Simulation summary

Within r²SCAN on r²SCAN+rVV10 geometries, an Al atom (in C3H8AlO2; bonded to 2 O, and to 3 O of the surface) of the adsorbed product of the step O-AlMe(OiPr)* + H2O → O-Al(OH)(OiPr)* + CH4 (earlier: AlMe2(OiPr) monomer binds at O-H and loses Me as CH4) on hydroxylated α-Al2O3(0001), with 15.3 bridging OH per nm² (coverage 0.73 per nm²) (remark: the product may have lower forms) is found to have a change in adsorbate Bader electron population from the ground state to the core-hole state (overestimates electron transfer) of 0.32.